Computed values

crystal; space group; functional; formation energy [eV per atom]
LaMgCo; #63; r2SCAN meta-GGA; -0.02